AlO₂Rh (space group R3̄m, no. 166) by r2SCAN meta-GGA -> net magnetization 0.10 μ_B/atom
beta-BLi₃N₂ by r2SCANh -> net magnetization 0.00 μ_B/atom
CdHf₂O₆Sr (space group Pmc2₁, no. 26) by r2SCAN meta-GGA -> net magnetization 0.00 μ_B/atom
ordered Na₀.₂₅Li₀.₇₅Cl (space group I4̄2m, no. 121) by HSE06 hybrid DFT -> net magnetization 0.00 μ_B/atom
B₂Ba₂CrO₆ (space group C2/m, no. 12) by r2SCAN+U+rVV10 -> net magnetization 0.00 μ_B/atom
B₂CaCoIr₂ (space group Cmmm, no. 65) by r2SCAN meta-GGA -> net magnetization 0.00 μ_B/atom
IrSiY (space group P6̄m2, no. 187) by r2SCAN meta-GGA -> net magnetization 0.00 μ_B/atom
F₅MnNa (space group C2/c, no. 15) by r2SCAN+U -> net magnetization 0.00 μ_B/atom
orthorhombic AsCsH₂O₄ by r2SCAN meta-GGA -> net magnetization 0.00 μ_B/atom
Cl₁₄Mn₃Re₂ (space group C2, no. 5) by r2SCAN+rVV10 -> net magnetization 0.47 μ_B/atom
Au₂Ca₅Pt₃ (space group Cmcm, no. 63) by r2SCAN meta-GGA -> net magnetization 0.00 μ_B/atom
CoFeO2(OH)2 (space group Pm) by r2SCAN+rVV10 -> net magnetization 0.00 μ_B/atom